DFT results

At the r2SCAN+rVV10 level, K8OF3 (R-3m, #166) shows a volume of 31.8 Å³/atom.